Task: estimate the harmonic transition-state theory on RPBE//rev-vdW-DF2 result for the breakup of surface-bound SiBrN(CH3)2 into surface-bound SiN(CH3)2 and Br fragments on (021)-oriented, Si-terminated C49 TiSi2 (crystal axes chosen so that a < c < b).
Answer: lg(k_fwd/s⁻¹) at 200 °C 10.9, lg(k_fwd/s⁻¹) at 300 °C 11.5, lg(k_fwd/s⁻¹) at 400 °C 11.9 and log10 of the reverse rate constant in s⁻¹ at 300 °C, per site at unit coverages 4.4

Task: estimate the harmonic transition-state theory on r2SCAN+rVV10//rev-vdW-DF2 result for the reaction H2O* + O* → 2 OH* on Al-terminated Ni2Al3(10-11) (remark: the same calculation in rev-vdW-DF2 missed its lab check on barriers).
Answer: log10 of the forward reaction rate per site in s⁻¹ at unit coverages and 200 °C 10.6, log10 of the forward reaction rate per site in s⁻¹ at unit coverages and 300 °C 10.8, log10 of the forward reaction rate per site in s⁻¹ at unit coverages and 400 °C 10.9 and log10 of the reverse rate constant in s⁻¹ at 300 °C, per site at unit coverages 4.7

Task: estimate the harmonic transition-state theory on optB88-vdW//rev-vdW-DF2 result for the reaction Ru(dmbd)(CO)2* → Ru(dmbd)(CO)* + CO* on Ru(10-15) (dmbd: 2,3-dimethylbutadiene) (remark: the same calculation in rev-vdW-DF2 missed its lab check on barriers; a bond is so stretched that an adsorbate may be little more than its pieces; the path may not begin at the reactant's pose; no saddle, as the path falls straight to the products).
Answer: lg(k_fwd/s⁻¹) at 200 °C 12.3, lg(k_fwd/s⁻¹) at 300 °C 12.3 and lg(k_fwd/s⁻¹) at 400 °C 12.4

Task: estimate the harmonic transition-state theory on r2SCAN+rVV10//rev-vdW-DF2 result for the decomposition of surface-bound MoO2Br2 to surface-bound MoO2Br and Br on Mo(321) with 16.2 coadsorbed B atoms per nm² (surface cell area 1.11 nm²) (remark: the same calculation in rev-vdW-DF2 missed its lab check on clean surfaces' barriers; it may split as it lands; the search may have missed a lower arrangement of the layer; may be too fast, as any rise to the separated fragments isn't counted).
Answer: lg(k_fwd/s⁻¹) at 200 °C 9.0, lg(k_fwd/s⁻¹) at 300 °C 9.6 and lg(k_fwd/s⁻¹) at 400 °C 10.1

Task: estimate the harmonic transition-state theory on RPBE//rev-vdW-DF2 result for the reaction NH3* + O* → NH2* + OH* on Si-terminated Mo5Si3(110) (remark: the barrier may be too low, as DFT didn't follow the whole path).
Answer: log10 of the forward reaction rate per site in s⁻¹ at unit coverages and 200 °C 3.3, log10 of the forward reaction rate per site in s⁻¹ at unit coverages and 300 °C 4.8, log10 of the forward reaction rate per site in s⁻¹ at unit coverages and 400 °C 5.8 and log10 of the reverse rate constant in s⁻¹ at 300 °C, per site at unit coverages 4.1

Task: estimate the harmonic transition-state theory on r2SCAN+rVV10//rev-vdW-DF2 result for the reaction Hf(HN(CH3)2)(N(CH3)2)Cp(NH)* → Hf(N(CH3)2)Cp(NH)* + HN(CH3)2* on Hf/N-terminated HfN(100) (remark: the same calculation in rev-vdW-DF2 missed its lab check on barriers).
Answer: lg(k_fwd/s⁻¹) at 200 °C 11.1, lg(k_fwd/s⁻¹) at 300 °C 11.5, lg(k_fwd/s⁻¹) at 400 °C 11.8 and log10 of the reverse rate constant in s⁻¹ at 300 °C, per site at unit coverages 1.3

Task: estimate the harmonic transition-state theory on r2SCAN+rVV10//rev-vdW-DF2 result for AlH2* dissociating to AlH* + H* on Al/Cu-terminated η2-CuAl(001) (b < c < a) (remark: the same calculation in rev-vdW-DF2 missed its lab check on barriers).
Answer: lg(k_fwd/s⁻¹) at 200 °C 7.1, lg(k_fwd/s⁻¹) at 300 °C 8.2, lg(k_fwd/s⁻¹) at 400 °C 9.0 and log10 of the reverse rate constant in s⁻¹ at 300 °C, per site at unit coverages 9.8

Q: What does harmonic transition-state theory on RPBE//rev-vdW-DF2 give for the reaction Ni(CH2CHCH2)(Cp)* → Ni(cyclo[CCHCHCHCH])(CH2CHCH2)* + H* on Ni/Si-terminated NiSi(111) precovered with 4.3 I per nm² (surface cell area 1.16 nm²) (remark: the layer rearranges into a higher form than its reference, and a lower one may exist; the barrier may be too high, as the path starts above the reactants' lowest state; may be too fast, as any rise to the separated fragments isn't counted; the reactant is unbound in this method, so this means little)?
A: The lg(k_fwd/s⁻¹) at 200 °C is 4.0, the lg(k_fwd/s⁻¹) at 300 °C is 5.7 and the lg(k_fwd/s⁻¹) at 400 °C is 6.9.

Task: estimate the harmonic transition-state theory on rev-vdW-DF2 result for SiH2I2* → SiHI2* + H* on Co/Si-terminated CoSi(100) with 1.3 iPr-amd per nm² (1.56 nm² cell, iPr-amd: N,N'-diisopropylacetamidinate) (remark: this method missed its lab check on clean surfaces' barriers).
Answer: lg(k_fwd/s⁻¹) at 200 °C 11.5, lg(k_fwd/s⁻¹) at 300 °C 11.8, lg(k_fwd/s⁻¹) at 400 °C 12.0 and common logarithm of the reaction probability per surface collision from the gas phase at 300 °C, layer blocking not included 0.0

Task: estimate the harmonic transition-state theory on RPBE//rev-vdW-DF2 result for the reaction RhCl(CO)* → RhCl* + CO* on Rh(211) precovered with 5.6 CO per nm² (1.07 nm² cell) (remark: an adsorbed state may be short-lived; the saddle has no imaginary mode on a rigid slab; the saddle is mainly another motion than the bond's breaking).
Answer: lg(k_fwd/s⁻¹) at 200 °C 10.1, lg(k_fwd/s⁻¹) at 300 °C 10.5 and lg(k_fwd/s⁻¹) at 400 °C 10.7

Task: estimate the harmonic transition-state theory on optB88-vdW//rev-vdW-DF2 result for RuH(PF3)3* → RuH(PF3)2* + PF3* on Al/Ru-terminated RuAl(110) (remark: the same calculation in rev-vdW-DF2 missed its lab check on barriers; an earlier saddle may be higher).
Answer: lg(k_fwd/s⁻¹) at 200 °C 9.5, lg(k_fwd/s⁻¹) at 300 °C 10.0, lg(k_fwd/s⁻¹) at 400 °C 10.4 and log10 of the reverse rate constant in s⁻¹ at 300 °C, per site at unit coverages 5.7

Task: estimate the harmonic transition-state theory on optB88-vdW//rev-vdW-DF2 result for the surface dissociation step C2H6(ad) → 2 CH3(ad) on iridium(100) (remark: the same calculation in rev-vdW-DF2 missed its lab check on barriers; only an estimate, as no saddle converged).
Answer: lg(k_fwd/s⁻¹) at 200 °C -3.5, lg(k_fwd/s⁻¹) at 300 °C -0.8, lg(k_fwd/s⁻¹) at 400 °C 1.1, log10 of the reverse rate constant in s⁻¹ at 300 °C, per site at unit coverages -0.5 and reactive sticking coefficient at 300 °C (log10) -11.9

Task: estimate the harmonic transition-state theory on RPBE//rev-vdW-DF2 result for CH3CNCH3* → CH3CNCH2* + H* on θ-CuAl2(101) (Al/Cu-terminated).
Answer: lg(k_fwd/s⁻¹) at 200 °C 1.1, lg(k_fwd/s⁻¹) at 300 °C 3.0, lg(k_fwd/s⁻¹) at 400 °C 4.4 and log10 of the reverse rate constant in s⁻¹ at 300 °C, per site at unit coverages 8.0

Task: estimate the harmonic transition-state theory on r2SCAN+rVV10//rev-vdW-DF2 result for the reaction Mo((CH3)3CN)2(N(CH3)2)2* → Mo((CH3)3CN)2(CH3NCH2)(N(CH3)2)* + H* on Si-terminated tetragonal MoSi2(112) precovered with 3.6 I per nm² (surface cell area 1.65 nm²) (remark: the same calculation in rev-vdW-DF2 missed its lab check on clean surfaces' barriers; may be too fast, as any rise to the separated fragments isn't counted).
Answer: lg(k_fwd/s⁻¹) at 200 °C -3.2, lg(k_fwd/s⁻¹) at 300 °C -0.3 and lg(k_fwd/s⁻¹) at 400 °C 1.7

Task: estimate the harmonic transition-state theory on r2SCAN+rVV10//rev-vdW-DF2 result for the reaction CHCHCCHC* → CHCHCCC* + H* on Co/Si-terminated CoSi2(110) (remark: the same calculation in rev-vdW-DF2 missed its lab check on barriers).
Answer: lg(k_fwd/s⁻¹) at 200 °C 3.2, lg(k_fwd/s⁻¹) at 300 °C 5.0, lg(k_fwd/s⁻¹) at 400 °C 6.2 and log10 of the reverse rate constant in s⁻¹ at 300 °C, per site at unit coverages 7.4

Q: What does harmonic transition-state theory on optB88-vdW//rev-vdW-DF2 give for the reaction Ni(tmeda)Cl2* + Al* → Ni(tmeda)Cl* + AlCl* on Al-terminated NiAl(100) (tmeda: tetramethylethylenediamine) (remark: the same calculation in rev-vdW-DF2 missed its lab check on barriers; the barrier may be too low, as DFT didn't follow the whole path; the barrier may be far too high, as the path may not begin at the reactant's lowest pose)?
A: The log10 of the forward reaction rate per site in s⁻¹ at unit coverages and 200 °C is 2.5, the log10 of the forward reaction rate per site in s⁻¹ at unit coverages and 300 °C is 4.6, the log10 of the forward reaction rate per site in s⁻¹ at unit coverages and 400 °C is 6.0 and the log10 of the reverse rate constant in s⁻¹ at 300 °C, per site at unit coverages is 4.0.

Task: estimate the harmonic transition-state theory on r2SCAN+rVV10//rev-vdW-DF2 result for the reaction SiH2Cl2* → SiH2Cl* + Cl* on Si-terminated IrSi(011) (axes b < a < c) precovered with 4.4 PF3 per nm² (surface cell area 1.57 nm²) (remark: the same calculation in rev-vdW-DF2 missed its lab check on clean surfaces' barriers).
Answer: lg(k_fwd/s⁻¹) at 200 °C 4.0, lg(k_fwd/s⁻¹) at 300 °C 5.2, lg(k_fwd/s⁻¹) at 400 °C 6.0, log10 of the reverse rate constant in s⁻¹ at 300 °C, per site at unit coverages -1.6 and common logarithm of the reaction probability per surface collision from the gas phase at 300 °C, layer blocking not included -7.8

Q: What does harmonic transition-state theory on RPBE//rev-vdW-DF2 give for the reaction C6H6* → cyclo[CCHCHCHCHCH]* + H* on Ru/Si-terminated CsCl-type RuSi(110) precovered with 14.4 Si per nm² (0.97 nm² cell) (remark: the reactant is unbound in this method, so this means little)?
A: The lg(k_fwd/s⁻¹) at 200 °C is -0.3, the lg(k_fwd/s⁻¹) at 300 °C is 1.9 and the lg(k_fwd/s⁻¹) at 400 °C is 3.4.

Task: estimate the harmonic transition-state theory on r2SCAN+rVV10//rev-vdW-DF2 result for the formation of Ta(NH2)(HI)* from Ta(NH3)I* on the N-terminated (10-11) facet of ε-phase TaN (remark: the same calculation in rev-vdW-DF2 missed its lab check on barriers; the path's real top is probably higher; only an estimate, as no saddle converged).
Answer: lg(k_fwd/s⁻¹) at 200 °C -4.7, lg(k_fwd/s⁻¹) at 300 °C -1.7, lg(k_fwd/s⁻¹) at 400 °C 0.4 and log10 of the reverse rate constant in s⁻¹ at 300 °C 9.5

Task: estimate the harmonic transition-state theory on RPBE//rev-vdW-DF2 result for the reaction Zr(N(CH3)2)* → Zr* + N(CH3)2* on Al-terminated D023-ZrAl3(110) (remark: the barrier may be too low, as DFT didn't follow the whole path; an earlier saddle may be higher).
Answer: lg(k_fwd/s⁻¹) at 200 °C -1.2, lg(k_fwd/s⁻¹) at 300 °C 1.1, lg(k_fwd/s⁻¹) at 400 °C 2.7 and log10 of the reverse rate constant in s⁻¹ at 300 °C, per site at unit coverages 5.1

Q: What does harmonic transition-state theory on optB88-vdW//rev-vdW-DF2 give for the reaction CuO(Cp)* → CuO* + (Cp)* on Cu(111) (remark: the same calculation in rev-vdW-DF2 missed its lab check on barriers)?
A: The lg(k_fwd/s⁻¹) at 200 °C is 5.8, the lg(k_fwd/s⁻¹) at 300 °C is 7.0, the lg(k_fwd/s⁻¹) at 400 °C is 7.8 and the log10 of the reverse rate constant in s⁻¹ at 300 °C, per site at unit coverages is 10.5.

Q: What does harmonic transition-state theory on RPBE//rev-vdW-DF2 give for the reaction Al(N(CH3)2)3* → Al(N(CH3)2)2* + N(CH3)2* on Al/Sc-terminated Al3Sc(111) precovered with 3.4 N(CH3)2 per nm² (2.03 nm² cell) (remark: the layer rearranges into a higher form than its reference, and a lower one may exist; may be too fast, as any rise to the separated fragments isn't counted; the reactant is unbound in this method, so this means little)?
A: The lg(k_fwd/s⁻¹) at 200 °C is -15.9, the lg(k_fwd/s⁻¹) at 300 °C is -11.4 and the lg(k_fwd/s⁻¹) at 400 °C is -8.3.

Q: What does harmonic transition-state theory on rev-vdW-DF2 give for the reaction Si2H6* → 2 SiH3* on Si-terminated tetragonal WSi2(112) precovered with 4.8 CH3 per nm² (surface cell area 1.24 nm²) (remark: this method missed its lab check on clean surfaces' barriers; the barrier may be too high, as the path starts above the reactants' lowest state; the layer rearranges into a higher form than its reference, and a lower one may exist)?
A: The lg(k_fwd/s⁻¹) at 200 °C is -7.0, the lg(k_fwd/s⁻¹) at 300 °C is -3.8, the lg(k_fwd/s⁻¹) at 400 °C is -1.5, the log10 of the reverse rate constant in s⁻¹ at 300 °C, per site at unit coverages is -1.3 and the common logarithm of the reaction probability per surface collision from the gas phase at 300 °C, layer blocking not included is -17.2.

Task: estimate the harmonic transition-state theory on rev-vdW-DF2 result for the reaction Ti(N(CH3)2)2Cl2* → Ti(N(CH3)2)2Cl* + Cl* on Al-terminated γ-TiAl(110) precovered with 17.5 Al per nm² (surface cell area 1.37 nm²) (remark: this method missed its lab check on clean surfaces' barriers; may be too fast, as any rise to the separated fragments isn't counted).
Answer: lg(k_fwd/s⁻¹) at 200 °C 10.5, lg(k_fwd/s⁻¹) at 300 °C 11.0, lg(k_fwd/s⁻¹) at 400 °C 11.4 and reactive sticking coefficient at 300 °C (log10) 0.0